{"formula": "amorphous In-Zn oxide (In:Zn = 2:1)", "case": "O atom (bonded to 2 In and 1 Zn; 3.10 Å from the defect) at interstitial H (charge +1; as a hydroxyl; nearest metals In at 2.6 Å, In at 2.7 Å, In at 3.0 Å, In at 3.1 Å and In at 3.1 Å)", "xc": "DFT (r2SCAN)", "remark": "such values missed their lab check; a learned potential made the glass; includes a lasting rearrangement of the glass", "¹⁷O C_Q [MHz]": 2.67, "electric field gradient asymmetry parameter": 0.89}
{"formula": "amorphous In-Ga-Zn oxide (In:Ga:Zn = 2:1:1)", "case": "O atom (bonded to 3 In and 1 Zn; 3.20 Å from the defect) at an O vacancy (charge +2; the missing O was bonded to 1 In, 2 Ga and 1 Zn; nearest metals Ga at 2.1 Å, Ga at 2.3 Å, In at 2.7 Å, Ga at 3.0 Å and Zn at 3.0 Å)", "xc": "LAK on r2SCAN geometries", "remark": "such values missed their lab check; a learned potential made the glass; includes a lasting rearrangement of the glass", "¹⁷O C_Q [MHz]": 4.40}
{"formula": "amorphous indium gallium oxide with an atomic In:Ga ratio of 2:1", "case": "O atom (bonded to 3 In at 2.07 to 2.24 Å), quenched, defect-free, sample ID 8", "xc": "LAK on r2SCAN geometries", "remark": "such values missed their lab check; a learned potential made the glass", "¹⁷O C_Q [MHz]": -3.76}
{"formula": "amorphous mixed oxide of indium, gallium and zinc in the atomic proportions 10:1:1", "case": "O atom (bonded to 4 In; 3.53 Å from the defect) at interstitial H (charge +1; as a hydroxyl; nearest metals In at 2.5 Å, In at 2.6 Å, In at 2.6 Å, In at 2.7 Å and In at 3.2 Å)", "xc": "DFT (r2SCAN)", "remark": "such values missed their lab check; a learned potential made the glass; the sign means little, as η is near 1", "¹⁷O C_Q [MHz]": -2.33, "electric field gradient asymmetry parameter": 0.99}
{"formula": "amorphous gallium zinc oxide with an atomic Ga:Zn ratio of 5:1", "case": "O atom (bonded to 1 Ga and 3 Zn; 3.99 Å from the defect) at interstitial H (charge -1; as a hydroxyl; nearest metals Ga at 2.3 Å, Ga at 2.4 Å, Ga at 2.6 Å, Ga at 2.7 Å and Zn at 3.1 Å)", "xc": "LAK on r2SCAN geometries", "remark": "such values missed their lab check; a learned potential made the glass; metals trap two of the electrons", "¹⁷O C_Q [MHz]": 2.38}
{"formula": "amorphous mixed oxide of indium, gallium and zinc in the atomic proportions 1:2:1", "case": "O atom (bonded to 1 In, 1 Ga and 1 Zn; 3.24 Å from the defect) at an O vacancy (charge +2; the missing O was bonded to 1 In and 2 Ga; nearest metals In at 2.4 Å, Ga at 2.4 Å, Zn at 2.7 Å, Zn at 2.8 Å and Zn at 3.0 Å)", "xc": "LAK on r2SCAN geometries", "remark": "such values missed their lab check; a learned potential made the glass", "¹⁷O C_Q [MHz]": -3.73}
{"formula": "amorphous mixed oxide of indium, gallium and zinc in the atomic proportions 2:3:1", "case": "O atom (bonded to 1 In, 2 Ga and 1 Zn; 3.74 Å from the defect) at interstitial H (charge +1; as a hydroxyl; nearest metals Ga at 2.5 Å, In at 2.6 Å, In at 2.6 Å, In at 2.8 Å and Zn at 3.2 Å)", "xc": "HSE06 on r2SCAN geometries", "remark": "such values missed their lab check; a learned potential made the glass; includes a lasting rearrangement of the glass", "¹⁷O C_Q [MHz]": -1.39}
{"formula": "amorphous In-Ga-Zn oxide (In:Ga:Zn = 3:1:2)", "case": "O atom (bonded to 1 In, 1 Ga and 2 Zn; to 2 In, 1 Ga and 1 Zn without the defect; 3.15 Å from the defect) at interstitial H (charge -1; as a hydroxyl; nearest metals Zn at 2.4 Å, Zn at 2.5 Å, Ga at 2.9 Å, Ga at 3.2 Å and In at 3.3 Å)", "xc": "HSE06 on r2SCAN geometries", "remark": "such values missed their lab check; a learned potential made the glass; it may ionize in a larger cell; metals trap two of the electrons, and in HSE06 such forms are almost never as stable as charge +1; includes a lasting rearrangement of the glass", "¹⁷O C_Q [MHz]": -3.48}
{"formula": "amorphous mixed oxide of indium, gallium and zinc in the atomic proportions 3:2:1", "case": "O atom (bonded to 4 In; 2.98 Å from the defect) at an O vacancy (charge 0; the missing O was bonded to 3 In; nearest metals In at 1.9 Å, In at 1.9 Å, In at 2.5 Å, In at 3.0 Å and Ga at 3.4 Å)", "xc": "LAK on r2SCAN geometries", "remark": "such values missed their lab check; a learned potential made the glass", "¹⁷O C_Q [MHz]": -2.85}
{"formula": "amorphous indium gallium oxide with an atomic In:Ga ratio of 1:1", "case": "O atom (bonded to 1 In and 2 Ga; 3.35 Å from the defect) at an O vacancy (charge +2; the missing O was bonded to 1 In and 2 Ga; nearest metals Ga at 1.7 Å, Ga at 1.8 Å, In at 2.1 Å, Ga at 2.9 Å and Ga at 3.2 Å)", "xc": "HSE06 on r2SCAN geometries", "remark": "such values missed their lab check; a learned potential made the glass; includes a lasting rearrangement of the glass", "¹⁷O C_Q [MHz]": 5.96}
{"formula": "amorphous indium gallium oxide with an atomic In:Ga ratio of 1:5", "case": "O atom (bonded to 3 Ga; 2.56 Å from the defect) at interstitial H (charge -1; as H on metal; nearest metals Ga at 1.5 Å, Ga at 3.0 Å, Ga at 3.0 Å, Ga at 3.2 Å and Ga at 3.3 Å)", "xc": "LAK on r2SCAN geometries", "remark": "such values missed their lab check; a learned potential made the glass; usually not the lowest form at this charge", "¹⁷O C_Q [MHz]": 5.10}
{"formula": "amorphous mixed oxide of indium, gallium and zinc in the atomic proportions 1:3:2", "case": "O atom (bonded to 2 Ga and 2 Zn; 2.98 Å from the defect) at an O vacancy holding one H (charge -1; as H on metal; the missing O was bonded to 2 Ga and 1 Zn; nearest metals Ga at 1.5 Å, Ga at 1.6 Å, Zn at 2.0 Å, Ga at 3.5 Å and Zn at 3.5 Å)", "xc": "LAK on r2SCAN geometries", "remark": "such values missed their lab check; a learned potential made the glass; metals trap two of the electrons, and in HSE06 such forms are almost never as stable as charge +1", "¹⁷O C_Q [MHz]": -3.00}
{"formula": "non-crystalline In2O3", "case": "O atom (bonded to 3 In; 2.67 Å from the defect) at an O vacancy (charge 0; the missing O was bonded to 3 In; nearest metals In at 1.9 Å, In at 2.0 Å, In at 2.3 Å, In at 2.5 Å and In at 3.4 Å)", "xc": "HSE06 on r2SCAN geometries", "remark": "such values missed their lab check; a learned potential made the glass; it may ionize in a larger cell; includes a lasting rearrangement of the glass", "¹⁷O C_Q [MHz]": 6.10}
{"formula": "low-density amorphous InGaZnO4 (4.75 g/cm³)", "case": "O atom (bonded to 1 In, 1 Ga and 1 Zn; 3.16 Å from the defect) at an O vacancy (charge 0; the missing O was bonded to 2 In and 1 Ga; nearest metals In at 1.5 Å, Ga at 1.7 Å, Zn at 2.5 Å, In at 2.7 Å and Ga at 3.0 Å)", "xc": "HSE06 on r2SCAN geometries", "remark": "such values missed their lab check; a learned potential made the glass; includes a lasting rearrangement of the glass", "¹⁷O C_Q [MHz]": 3.53}
{"formula": "amorphous In-Ga oxide (In:Ga = 1:2)", "case": "O atom (bonded to 3 In and 1 Ga; 3.55 Å from the defect) at interstitial H (charge +1; as a hydroxyl; nearest metals Ga at 2.3 Å, In at 2.7 Å, Ga at 3.1 Å, In at 3.3 Å and Ga at 3.3 Å)", "xc": "DFT (r2SCAN)", "remark": "such values missed their lab check; a learned potential made the glass", "¹⁷O C_Q [MHz]": -2.83, "electric field gradient asymmetry parameter": 0.69}
{"formula": "amorphous gallium zinc oxide with an atomic Ga:Zn ratio of 1:5", "case": "O atom (bonded to 1 Ga and 3 Zn at 1.92 to 2.11 Å), quenched, defect-free, sample ID 6", "xc": "r2SCAN with semicore states", "remark": "such values missed their lab check; a learned potential made the glass", "¹⁷O C_Q [MHz]": -2.87}
{"formula": "amorphous gallium zinc oxide with an atomic Ga:Zn ratio of 2:1", "case": "O atom (bonded to 2 Ga and 1 Zn; to 3 Ga and 1 Zn without the defect; 2.20 Å from the defect) at an O vacancy (charge 0; the missing O was bonded to 3 Ga; nearest metals Ga at 1.3 Å, Ga at 1.8 Å, Ga at 2.9 Å, Zn at 3.4 Å and Ga at 3.5 Å)", "xc": "DFT (r2SCAN)", "remark": "such values missed their lab check; a learned potential made the glass; includes a lasting rearrangement of the glass", "¹⁷O C_Q [MHz]": 5.24, "electric field gradient asymmetry parameter": 0.21}
{"formula": "amorphous indium zinc oxide with an atomic In:Zn ratio of 1:5", "case": "O atom (bonded to 1 In and 3 Zn; 3.22 Å from the defect) at an O vacancy (charge 0; the missing O was bonded to 1 In and 3 Zn; nearest metals Zn at 1.7 Å, Zn at 1.7 Å, Zn at 1.7 Å, In at 2.5 Å and In at 3.4 Å)", "xc": "LAK on r2SCAN geometries", "remark": "such values missed their lab check; a learned potential made the glass", "¹⁷O C_Q [MHz]": 3.91}
{"formula": "amorphous indium zinc oxide with an atomic In:Zn ratio of 5:1", "case": "O atom (bonded to 3 In; 1.73 Å from the defect) at an O vacancy holding two H (charge +2; as one H on metal and a hydroxyl; the missing O was bonded to 3 In; nearest metals In at 1.9 Å, In at 2.2 Å, In at 2.7 Å, In at 3.1 Å and In at 3.3 Å)", "xc": "LAK on r2SCAN geometries", "remark": "such values missed their lab check; a learned potential made the glass", "¹⁷O C_Q [MHz]": 3.13}
{"formula": "amorphous In-Ga-Zn oxide (In:Ga:Zn = 5:1:6)", "case": "O atom (bonded to 1 In and 3 Zn; 3.18 Å from the defect) at interstitial H (charge -1; as a hydroxyl; nearest metals Zn at 2.5 Å, Zn at 2.6 Å, Ga at 2.7 Å, In at 2.7 Å and In at 2.8 Å)", "xc": "LAK on r2SCAN geometries", "remark": "such values missed their lab check; a learned potential made the glass; it may ionize in a larger cell; metals trap two of the electrons, and in HSE06 such forms are almost never as stable as charge +1; includes a lasting rearrangement of the glass", "¹⁷O C_Q [MHz]": -2.79}
{"formula": "amorphous In-Ga oxide (In:Ga = 3:1)", "case": "O atom (bonded to 3 In and 1 Ga at 2.02 to 2.16 Å), defect-free, quenched sample 8", "xc": "r2SCAN with semicore states", "remark": "such values missed their lab check; a learned potential made the glass", "¹⁷O C_Q [MHz]": -1.07}
{"formula": "amorphous Ga-Zn oxide (Ga:Zn = 1:2)", "case": "O atom (bonded to 1 Ga and 3 Zn; 3.84 Å from the defect) at interstitial H (charge -1; as a hydroxyl; nearest metals Zn at 2.4 Å, Zn at 2.5 Å, Ga at 2.6 Å, Zn at 2.7 Å and Ga at 3.2 Å)", "xc": "DFT (r2SCAN)", "remark": "such values missed their lab check; a learned potential made the glass; the structure isn't a minimum in HSE06; metals trap two of the electrons, and in HSE06 such forms are almost never as stable as charge +1; includes a lasting rearrangement of the glass", "¹⁷O C_Q [MHz]": -2.28, "electric field gradient asymmetry parameter": 0.58}
{"formula": "amorphous indium zinc oxide with an atomic In:Zn ratio of 1:1", "case": "O atom (bonded to 4 In; 2.93 Å from the defect) at interstitial H (charge -1; as H on metal; nearest metals In at 1.8 Å, In at 2.7 Å, Zn at 2.9 Å, In at 2.9 Å and Zn at 3.5 Å)", "xc": "LAK on r2SCAN geometries", "remark": "such values missed their lab check; a learned potential made the glass; the structure isn't a minimum in HSE06; usually not the lowest form at this charge", "¹⁷O C_Q [MHz]": 1.57}
{"formula": "amorphous mixed oxide of indium, gallium and zinc in the atomic proportions 2:1:3", "case": "O atom (bonded to 1 In, 1 Ga and 2 Zn; to 1 In, 1 Ga and 1 Zn without the defect; 3.83 Å from the defect) at an O vacancy (charge +2; the missing O was bonded to 2 Ga and 1 Zn; nearest metals Ga at 1.4 Å, Zn at 2.2 Å, Ga at 2.5 Å, Zn at 2.7 Å and Zn at 2.8 Å)", "xc": "HSE06 on r2SCAN geometries", "remark": "such values missed their lab check; a learned potential made the glass; includes a lasting rearrangement of the glass; the sign means little, as η is near 1", "¹⁷O C_Q [MHz]": 3.29}